Simulation summary

[r2SCAN] Sc4Zr2Bi2ON (space group I4/mmm): bulk modulus K = 111 GPa
[PET-OMAD-S+D3(BJ) (machine-learned potential)] triclinic Hf2Se4Br3Cl (space group #1): bulk modulus K = 31 GPa
[HSE12] trigonal CaScCu2Si2 (space group #164): bulk modulus K = 79 GPa
[PET-OMAD-S (machine-learned potential)] tetragonal BaMg4Ga2Sn (space group #123): bulk modulus K = 39 GPa
[PET-OMat-S (machine-learned potential)] MgGa2Se2Te2 (space group P1): bulk modulus K = 28 GPa
[PBEsol] monoclinic Mo2InGaO6 (space group #6): bulk modulus K = 85 GPa
[PBEsol] trigonal Ca2MgTe3 (space group #164): bulk modulus K = 43 GPa
[LDA] SnGeS4 (space group I-4) (remark: doubtful: it relaxed to a cell whose proportions differ from the given one's by over 8%): bulk modulus K = 25 GPa
[PET-OMAD-S (machine-learned potential)] Nb4C2SiSn (space group P-6m2): bulk modulus K = 175 GPa
[PET-OMat-S (machine-learned potential)] V3Pt5 (space group Amm2): bulk modulus K = 224 GPa
[r2SCAN] tetragonal MnNi4 (space group #87): bulk modulus K = 188 GPa
[PBEsol] tetragonal ordered Zr0.5Hf1.5Ta (space group #123): bulk modulus K = 123 GPa